DFT results

According to r²SCAN, ThIrSn in P4/nmm has a formation energy per atom of -0.66 eV per atom.
According to r²SCAN, CsHgScSe3 in Cmcm has a formation energy per atom of -1.31 eV per atom.
At the r2SCAN+rVV10 level, RuY₂I₂ in P-3m1 shows a formation energy per atom of -0.89 eV per atom.
At the GGA-PBEsol level, BiIrSc in F-43m shows a formation energy per atom of -0.59 eV per atom.
According to r2SCAN+rVV10, Zn2I3Cl in P2221 has a formation energy per atom of -0.73 eV per atom.
At the r2SCAN+rVV10 level, rubidium tin triiodide (RbSnI₃) in Pm-3m shows a formation energy per atom of -0.96 eV per atom.
According to r2SCAN+rVV10, lithium tetrachloroiodate (LiICl₄) in P-1 has a formation energy per atom of -0.94 eV per atom.
At the r²SCAN level, Hg₂Mg₇Ca₂ in Ibam shows a formation energy per atom of -0.18 eV per atom.
According to r²SCAN, Cd₂Ag₄Sr in I4/mmm has a formation energy per atom of -0.21 eV per atom.
At the HSE level, thortveitite-type scandium digermanate shows a formation energy per atom of -2.66 eV per atom.
According to r²SCAN, CuNb₃TiGe in C2 has a formation energy per atom of -0.28 eV per atom.
At the r2SCAN+rVV10 level, Cs2MnI6 in Fm-3m shows a formation energy per atom of -1.09 eV per atom.
At the r2SCAN+rVV10 level, CuCsS in Cmcm shows a formation energy per atom of -0.84 eV per atom.
At the r²SCAN level, Ga5Si9As6 in P-4m2 shows a formation energy per atom of -0.18 eV per atom.
At the GGA-PBEsol level, dibarium nitride (Ba₂N) in R-3m shows a formation energy per atom of -0.53 eV per atom.
Experimentally, Cs3AsO4 (phase not stated) has a formation enthalpy of -1668.5 kJ/mol (298.15 K). At the r²SCAN level, Cs3AsO4 in I-42m shows a formation energy per atom of -1.79 eV per atom.
At the r²SCAN level, MoHf₂B₂ in P4/mbm shows a formation energy per atom of -0.67 eV per atom.
According to r2SCAN+rVV10, NaBBr₄ in I4₁/a has a formation energy per atom of -0.90 eV per atom.
According to r²SCAN, Be₃Co₈B₆ in Cmmm (no spin) has a formation energy per atom of -0.17 eV per atom.
At the r²SCAN level, SrBa₂OI₄ in P-1 shows a formation energy per atom of -2.28 eV per atom.
At the r²SCAN level, olivine-type magnesium thioaluminate shows a formation energy per atom of -1.40 eV per atom.
According to r²SCAN, SnIn₆Ca in Immm has a formation energy per atom of -0.17 eV per atom.
According to r2SCAN+rVV10, Tl2CaS2 in P-3m1 has a formation energy per atom of -1.23 eV per atom.
According to r²SCAN, Ga₃Ca in Pm-3m has a formation energy per atom of -0.29 eV per atom.
At the r²SCAN level, Yb3Ga8 in Immm shows a formation energy per atom of -0.55 eV per atom.
At the r²SCAN level, half-Heusler SnCuMg shows a formation energy per atom of 0.09 eV per atom.
At the GGA-PBEsol level, U2Ru3Ga in R-3m shows a formation energy per atom of -0.27 eV per atom.
At the r2SCAN+rVV10 level, BiBa₄S₅ in I4/m shows a formation energy per atom of -1.94 eV per atom.
At the r²SCAN level, Cs₃VO₈C in Cm shows a formation energy per atom of -1.81 eV per atom.
According to r2SCAN+rVV10, yttrium metaborate (YB₃O₆) in Pbcn has a formation energy per atom of -3.01 eV per atom.
According to r2SCAN+rVV10, NaGaSn2 in C2221 has a formation energy per atom of -0.21 eV per atom.
According to r²SCAN, SnSi2N4 in Fd-3m has a formation energy per atom of -0.64 eV per atom.